DFT results

compound	space group	case	method	result
NbZrTi2Si4	Pmmm	+2.4% uniaxial strain along [001]	DFT-PBEsol	d$_{max}$ from Nb to its first coordination shell 3.009 Å; average lateral strain -0.986 %
WNb$_3$O$_8$	Immm, No. 71	uniaxial [010] strain of -1%	DFT-PBEsol	d$_{max}$ from Nb to its first coordination shell 2.077 Å; average lateral strain 0.220 %
ScGe$_2$NbO$_6$	Amm2, No. 38	ε$_{biax}$ = -2% in the (001) plane	DFT-PBE	d$_{max}$ from Nb to its first coordination shell 1.988 Å; strain component in the direction normal to (001) 2.421 %
MnNb$_2$Si$_6$	C222, No. 21	ε$_{biax}$ = +1% in the (001) plane	DFT-PBE	d$_{max}$ from Nb to its first coordination shell 2.749 Å; strain component in the direction normal to (001) -0.479 %
HfTi2NbN4	Pmm2	at 1.5 GPa	DFT-PBE	d$_{max}$ from Nb to its first coordination shell 2.271 Å; volumetric change -0.544 %
yttrium niobate (YNbO$_4$)	P2$_1$, No. 4	ε$_{biax}$ = -2.4% in the (100) plane	DFT-PBEsol	d$_{max}$ from Nb to its first coordination shell 2.133 Å; strain component in the direction normal to (100) 1.837 %
NbTaAs$_2$P$_2$	Cm, No. 8	uniaxial [001] strain of +1%	DFT-PBEsol	d$_{max}$ from Nb to its first coordination shell 3.296 Å; average lateral strain -0.252 %
NbTaK$_2$O$_6$	Amm2, No. 38	ε$_{biax}$ = +0.75% in the (001) plane	DFT-PBEsol	d$_{max}$ from Nb to its first coordination shell 2.067 Å; strain component in the direction normal to (001) -0.592 %
barium iron niobate (Ba$_2$FeNbO$_6$)	Amm2, No. 38	-	DFT-PBE	d$_{max}$ from Nb to its first coordination shell 2.081 Å
SbNbCl$_8$	C2/m, No. 12	at a pressure of 0.5 GPa	PBE+D3(BJ)	d$_{max}$ from Nb to its first coordination shell 2.538 Å; volumetric change -3.169 %
Nb$_3$Ta$_2$ZrN$_6$	Cm, No. 8	uniaxial [001] strain of +1.5%	DFT-PBEsol	d$_{max}$ from Nb to its first coordination shell 2.251 Å; average lateral strain -0.363 %
R-niobium pentoxide	C2/m, No. 12	uniaxial [010] strain of +1.5%	DFT-PBEsol	d$_{max}$ from Nb to its first coordination shell 2.169 Å; average lateral strain -0.441 %
RhNb	Pmma, No. 51	-	DFT (r2SCAN)	d$_{max}$ from Nb to its first coordination shell 3.011 Å
Ti2NbVO8	Pmmm	-0.5% biaxial strain in the (001) plane	DFT-PBE	d$_{max}$ from Nb to its first coordination shell 2.002 Å; strain component in the direction normal to (001) 0.206 %
Nb$_3$ZrSi$_2$Ge$_2$	Pmm2, No. 25	ε$_{biax}$ = +0.8% in the (001) plane	DFT-PBEsol	d$_{max}$ from Nb to its first coordination shell 3.195 Å; strain component in the direction normal to (001) -0.869 %
NbTiMoN3	Amm2	+0.8% biaxial strain in the (001) plane	DFT (r2SCAN)	d$_{max}$ from Nb to its first coordination shell 2.210 Å; strain component in the direction normal to (001) -0.378 %